Compound & System & Method & Remark & Desorption energy of the gaseous product [eV] \\
\hline
noncrystalline SiO$_{2}$ surface with 4.1 OH per 100 Å² & etch step (*O)SiF3 + HBr(g) → *OH + SiBrF3(g) (HBr breaking the last Si-O back bond; once the site has reacted with 2 HF), at the Si atom initially coordinated to three F at 1.56, 1.57 and 1.57 Å and one O at 1.60 Å, breaking the 1.60 Å bond, 1.45 nm² supercell & RPBE//r²SCAN+rVV10 & not checked against measurements; a better way to the gas may need less; one patch of a glass that a learned potential made; one site of one small amorphous model; the surface is metastable, as it has a lower form & -0.06 \\